Ti4PN3 (P63/mmc, hexagonal) | DFT-r2SCAN | partial DOS of Ti 3d states at E_F per eV and Ti atom 0.49 | partial DOS of P 3p states at E_F per eV and P atom 0.086 | partial DOS of N 2p states at E_F per eV and N atom 0.059
Ba3SrCu (P21/m, monoclinic) | DFT-r2SCAN | partial DOS of Ba 5d states at E_F per eV and Ba atom 0.76 | partial DOS of Sr 4d states at E_F per eV and Sr atom 0.56 | partial DOS of Cu 3d states at E_F per eV and Cu atom 0.044
Ca8Pd2Ag (Cm, monoclinic) | DFT-r2SCAN | partial DOS of Ca 3d states at E_F per eV and Ca atom 0.54 | partial DOS of Pd 4d states at E_F per eV and Pd atom 0.077 | partial DOS of Ag 4d states at E_F per eV and Ag atom 0.025
La2MgPt3P4 (P-4m2) | DFT-r2SCAN | partial DOS of La 5d states at E_F per eV and La atom 0.32 | partial DOS of La 4f states at E_F per eV and La atom 0.094 | partial DOS of Pt 5d states at E_F per eV and Pt atom 0.25 | partial DOS of P 3p states at E_F per eV and P atom 0.22
Mg3AgAu (C2/m) | DFT-r2SCAN | partial DOS of Ag 4d states at E_F per eV and Ag atom 0.025 | partial DOS of Au 5d states at E_F per eV and Au atom 0.040
Cr2Ni5Rh (Immm, orthorhombic) | DFT-r2SCAN | partial DOS of Cr 3d states at E_F per eV and Cr atom 1.08 | partial DOS of Ni 3d states at E_F per eV and Ni atom 1.08 | partial DOS of Rh 4d states at E_F per eV and Rh atom 1.03
La3CoSi2 (Pnma, orthorhombic) | DFT-r2SCAN | partial DOS of La 5d states at E_F per eV and La atom 0.36 | partial DOS of La 4f states at E_F per eV and La atom 0.041 | partial DOS of Co 3d states at E_F per eV and Co atom 0.47 | partial DOS of Si 3p states at E_F per eV and Si atom 0.16
GaTh5Se4 (I4/m, tetragonal) | r²SCAN+rVV10 | partial DOS of Ga 4s states at E_F per eV and Ga atom 0.004 | partial DOS of Ga 4p states at E_F per eV and Ga atom 0.25 | partial DOS of Th 6d states at E_F per eV and Th atom 0.61 | partial DOS of Th 5f states at E_F per eV and Th atom 0.40 | partial DOS of Se 4p states at E_F per eV and Se atom 0.044
V2Mo3Cr2 (C2/m) | DFT-r2SCAN | partial DOS of V 3d states at E_F per eV and V atom 0.37 | partial DOS of Mo 4d states at E_F per eV and Mo atom 0.26 | partial DOS of Cr 3d states at E_F per eV and Cr atom 0.27
GdCo12B6 (R-3m) | DFT-r2SCAN | partial DOS of Gd 5d states at E_F per eV and Gd atom 0.26 | partial DOS of Gd 4f states at E_F per eV and Gd atom 0.026 | partial DOS of Co 3d states at E_F per eV and Co atom 0.73 | partial DOS of B 2p states at E_F per eV and B atom 0.16
Ca6Mg5Zn (Cmmm, orthorhombic) | DFT-r2SCAN | partial DOS of Ca 3d states at E_F per eV and Ca atom 0.75 | partial DOS of Zn 3d states at E_F per eV and Zn atom 0.004
CaMgAl (Pmmn, orthorhombic) | DFT-r2SCAN | partial DOS of Ca 3d states at E_F per eV and Ca atom 0.33 | partial DOS of Al 3p states at E_F per eV and Al atom 0.73
Ti4NbMn (C2/m, monoclinic) | DFT-r2SCAN | partial DOS of Ti 3d states at E_F per eV and Ti atom 0.75 | partial DOS of Nb 4d states at E_F per eV and Nb atom 0.70 | partial DOS of Mn 3d states at E_F per eV and Mn atom 0.32
CrMnPd6 (P4/mmm, tetragonal) | DFT-r2SCAN | partial DOS of Cr 3d states at E_F per eV and Cr atom 1.47 | partial DOS of Mn 3d states at E_F per eV and Mn atom 0.14 | partial DOS of Pd 4d states at E_F per eV and Pd atom 0.93
TbMnSi (P4/nmm) | DFT-r2SCAN | partial DOS of Tb 5d states at E_F per eV and Tb atom 0.48 | partial DOS of Mn 3d states at E_F per eV and Mn atom 0.51 | partial DOS of Si 3p states at E_F per eV and Si atom 0.11
Ta6Ru5Pd (Immm, orthorhombic) | DFT-r2SCAN | partial DOS of Ta 5d states at E_F per eV and Ta atom 0.90 | partial DOS of Ru 4d states at E_F per eV and Ru atom 0.60 | partial DOS of Pd 4d states at E_F per eV and Pd atom 0.26